Simulation summary

[optB88-vdW//r²SCAN+rVV10] clean Mo(110), full inhibitor layer of imidazole (bound by imidazole → C3H3N2* + ½ H2), lateral cell area 1.54 nm², 5.9 molecules per square nanometre (remark: r2SCAN+rVV10 missed its lab check on layers' densities and losses): average reaction energy per molecule = -1.69 eV, reaction energy for refilling the vacancy left by the most weakly bound molecule = -0.55 eV
[transition-state theory on r²SCAN+rVV10] clean Ir(111), reaction Ni(CO)4 → Ni(CO)3* + CO* (dissociative adsorption), surface supercell of 1.02 nm² (remark: this method missed its lab check on barriers): log k (base 10, s⁻¹) referenced to the adsorbed state, T = 100 °C = 11.4, log k (base 10, s⁻¹) referenced to the adsorbed state, T = 200 °C = 11.5, log k (base 10, s⁻¹) referenced to the adsorbed state, T = 300 °C = 11.5, log k (base 10, s⁻¹) referenced to the adsorbed state, T = 400 °C = 11.6
[r²SCAN] interstitial H in a stack of monoclinic HfO2(010) between Mo(110) electrodes with 5.6 more O per nm², 3.3 Å inside the electrode from interface 1, 9.4×10¹³ per cm² (remark: one site in one model; only its sign was checked against measurements): shift of the metal/oxide barrier for electrons (positive toward higher effective work function) = -0.01 eV
[PBEsol] MgO/BeO superlattice (rock salt, (111) orientation), 4 and 2 cation planes in turn, stress-free, space group Cm (remark: not checked against measurements; the rock-salt cell is partly reconstructed; functionals give different space groups): wavenumber of the lowest-lying optic mode at the Brillouin-zone centre (48-atom cell, no LO–TO splitting) = 59 cm^-1, maximum zone-center optical frequency ω_max for the 48-atom cell excluding LO-TO splitting = 1186 cm^-1
[LAK on r²SCAN geometries] amorphous In-Ga-Zn oxide (In:Ga:Zn = 3:1:2), Ga atom (bonded to 5 O; 2.43 Å from the defect) at an O vacancy holding two H (charge +2; as one H on metal and a hydroxyl; the missing O was bonded to 2 In and 1 Ga; nearest metals In at 2.1 Å, In at 2.4 Å, Ga at 2.4 Å, Ga at 3.2 Å and Zn at 3.5 Å) (remark: such values missed their lab check; a learned potential made the glass): ⁷¹Ga QCC (C_Q) = 19.4 MHz
[r²SCAN+rVV10] unsupported (001) nanosheet comprising 7 cationic layers of orthorhombic Pca21-HfO2, without surface passivation, polar axis along [001], surfaces designated by the film's polarization as cut (remark: not checked against measurements): bulk energy of the parent phase with respect to monoclinic P21/c bulk = 44.8 meV per cation
[r²SCAN] Zr (space group No. 194), substitutional molybdenum (MoZr) (remark: not checked against measurements): Mo defect formation energy (reference: elemental bulk Mo) = 1.24 eV
[transition-state theory on rev-vdW-DF2//r²SCAN+rVV10] clean W(110), reaction [C9H15N2]* + Hf(NMe2)4 → NMe2* + [C9H15N2]Hf(NMe2)3* (Hf(NMe2)4 = tetrakis(dimethylamido)hafnium) at a full inhibitor layer of 1,3-diisopropylimidazol-2-ylidene (bound by IiPr → C9H15N2* + ½ H2; 1.3 per nm²), A = 1.48 nm², P = 10 Pa (remark: not checked against measurements; from a constrained structure, not a true saddle; the final products' energy is unknown; with estimated vibrations): common logarithm of the net per-site reaction rate in s⁻¹ at 150 °C, competition from other reactions ignored = -33.4, common logarithm of the net per-site reaction rate in s⁻¹ at 250 °C, competition from other reactions ignored = -28.3, common logarithm of the net per-site reaction rate in s⁻¹ at 350 °C, competition from other reactions ignored = -24.8
[HSE06 ΔSCF on r²SCAN+rVV10 geometries] pristine Si0.5Ge0.5(100) with buckled dimers in a p(2×2) arrangement, C atom (in CH3; bonded to 3 H, and to Si of the surface) of reacted AlMe3 (split into C2H6Al (on Ge and Si) and CH3 (on Si)), 0.82 nm⁻² coverage (remark: not checked against measurements; one random arrangement of the alloy; other products may be lower): C 1s binding energy shift relative to C bonded to 3 H and Al in gas-phase trimethylaluminum = -0.67 eV
[HSE06] monoclinic ZrO2, interstitial lithium (Li(i)) diffusion, path: the lowest for long-range travel within one plane, charge +1 (remark: a rival form or path lies close; not checked against measurements): ΔV_m (> 0 if the migration barrier rises under compression) = 2.2 Å3, strain derivative of the migration barrier for biaxial strain in the (001) plane (tensile positive) = -44 meV/%, strain coefficient of the migration energy under uniaxial tension along [100] = 24 meV/%
[r²SCAN+rVV10] a-Al2O3 (7.2 OH/nm²), reaction [C6H5N]H* + Ru(EtCp)2 → [C6H5N]Ru(EtCp)* + EtCpH (Ru(EtCp)2 = bis(ethylcyclopentadienyl)ruthenium) at a full inhibitor layer of aniline (bound by aniline + OH* → C6H6N* + H2O; 4.5 per nm²), less one molecule per cell,, supercell area of 1.11 nm² (remark: not checked against measurements; one patch of a glass that a learned potential made; the slab has a lower form): ΔE_r for forming the adsorbed products from the non-interacting reactants = 2.28 eV, reaction energy from the separated reactants to the separated products = 2.22 eV
[r²SCAN on HSE06 geometries] low quartz (SiO2), carbon on the silicon site complexed with carbon on the oxygen site (CSi–CO), charge -1, spin 1/2, about C1 symmetry, nucleus: O with 2 Si at 1.58 to 1.65 Å, 2.66 Å from the atom with the most spin (remark: this charge is never the stable one): e²qQ/h for ¹⁷O = -5.63 MHz, net spin within the atom's Voronoi cell = 0.017 electrons
[HSE06 (relaxed in HSE06) + transition-state theory with r²SCAN prefactors] amorphous indium gallium oxide (In:Ga = 1:5 in atomic ratio) with interstitial hydrogen, realization no. 7 of the 180-atom cell (remark: a learned potential made the glass; the activation energy is too high, to judge by measurements): log D (base 10, D in cm²/s) for the +1 charge state at 100 °C = -18.7, log D (base 10, D in cm²/s) for the +1 charge state at 200 °C = -15.0, log D (base 10, D in cm²/s) for the +1 charge state at 300 °C = -12.5, log D (base 10, D in cm²/s) for the +1 charge state at 400 °C = -10.8
[ωB97M-V/SMD//B3LYP-D4] aqueous cleavage of the Si-O bond of Si(OH)2-O in the ring Si(OH)2O(SiH2O)3 (a cluster model of SiO2) by F⁻, microsolvated by 3 extra waters, 1 mol/L etchant, associative route (remark: this method missed its lab check): gas-phase electronic contribution to the activation free energy at 25 °C = -116.3 kJ mol⁻¹, contribution of implicit solvation to the free energy of activation at 25 °C = 89.7 kJ mol⁻¹, ZPE contribution to ΔG‡ at 25 °C = 17.5 kJ mol⁻¹, thermal contribution to the activation enthalpy (excluding zero-point energy) at 25 °C = -6.9 kJ mol⁻¹, entropic contribution (−TΔS‡) to the Gibbs free energy of activation at 25 °C = 73.9 kJ mol⁻¹
[PBE0-D3(BJ)//ωB97X-D3(BJ)] gas-phase encounter complex of MoOCl4 and SiF(OSiH3)3 leading to MoOCl3F and SiCl(OSiH3)3, singlet; second reactant: a molecular model of a fluoride; surface modeled: silica (remark: not checked against measurements): H − H(separated reactants) at 298 K = -42.4 kJ mol⁻¹
[HSE06 (relaxed in HSE06)] amorphous gallium zinc oxide (Ga:Zn = 1:1 in atomic ratio) with interstitial oxygen, site whose relaxed geometry at charge 0 is a peroxide anion, cation neighbors Zn at 1.96 and 1.98 Å for one O, Ga at 1.91 Å and Zn at 2.17 Å for its partner (remark: a learned potential made the glass; not checked against measurements, and a related check on crystals missed; the RPA puts such levels lower in energy; one site in one model): (0/2−) defect level below the bottom of the conduction band = 1.31 eV
[scalar-relativistic r²SCAN] two-atom system of uncharged P and Re in free space, Re → P (at rest), vs. E_lab, classical scattering on the repulsive part of V(r), lowest state found (remark: not checked against measurements): nuclear contribution to the stopping cross section at 701 eV = 680 eV Å², nuclear contribution to the stopping cross section at 2104 eV = 1270 eV Å², nuclear contribution to the stopping cross section at 7012 eV = 2240 eV Å², nuclear contribution to the stopping cross section at 21035 eV = 3430 eV Å²
[r²SCAN+rVV10] benzene adsorbed on bare anatase TiO2(101), molecularly adsorbed at 0.86 per nm²: distortion energy of the surface on adsorption = 0.06 eV, ΔE_def of the adsorbate = 0.01 eV, adsorbate-surface interaction energy E_int at the adsorbed geometry = -0.68 eV, non-local dispersion part of the adsorption energy = -0.33 eV
[harmonic transition-state theory on RPBE//rev-vdW-DF2] the reaction AlH2(Cp)* → AlH(Cp)* + H* on Al/Rh-terminated RhAl(110): log10 of the forward rate coefficient in s⁻¹ at 200 °C = 12.7, log10 of the forward rate coefficient in s⁻¹ at 300 °C = 12.8, log10 of the forward rate coefficient in s⁻¹ at 400 °C = 12.8, log10 of the reverse reaction rate per site in s⁻¹ at unit coverages and 300 °C = 12.5, log10 of the reactive sticking probability at 300 °C = 0.0
[HSE06 on r²SCAN geometries] low-density a-InGaZnO4 (ρ = 4.75 g/cm³), In atom (bonded to 4 O; 3.90 Å from the defect) at interstitial H (charge -1; as H on metal; nearest metals Ga at 1.6 Å, Zn at 2.1 Å, Ga at 3.2 Å, Zn at 3.4 Å and In at 3.7 Å) (remark: such values missed their lab check, which had only other elements; a learned potential made the glass; usually not the lowest form at this charge): ¹¹⁵In quadrupole coupling C_Q (eQV_zz/h) = 195 MHz
[transition-state theory on rev-vdW-DF2//r²SCAN+rVV10] clean Ru(0001), tricarbonyl(2,3-dimethylbutadiene)ruthenium adsorbed on a full inhibitor layer of ethanol (bound by EtOH → C2H5O* + ½ H2; 5.7 per nm²), A = 1.57 nm², P = 10 Pa (remark: not checked against measurements; with estimated vibrations): log10(θ) at adsorption-desorption equilibrium for the intact molecule, 250 °C, reactions ignored = -11.8
[RPBE] diamond-cubic Ge (space group No. 227), substitutional oxygen (OGe), experimental lattice parameters, q = 0, point group C_2v: mean bond length d_O–Ge from the defect O to its 2 nearest Ge atoms (64-atom host supercell, 1×1×1 k-mesh) = 1.901 Å
[a collision-limit estimate on PBE0-D3(BJ)] gas-phase reaction SbCl3(OH2) → SbCl3 + H2O (remark: not checked against measurements; a ligand is only loosely held; at the collision or kT/h limit): common logarithm of an upper bound on the high-pressure-limit rate constant in s⁻¹ at 200 °C = 13.0
[PBEsol] Rh vacancy on Si-terminated B20 RhSi(110), bulk-terminated, minimum-surface-energy termination (remark: the same calculation in r2SCAN missed its lab check on pure metals' adatoms; a lower path may exist): migration energy along [001] = 2.37 eV, activation energy for diffusion along [001] (formation + migration), stoichiometric crystal at 300 °C = 3.17 eV, activation energy for migration across [001] = 2.39 eV, ΔE_f + ΔE_m for diffusive transport perpendicular to [001], stoichiometric crystal at 300 °C = 3.19 eV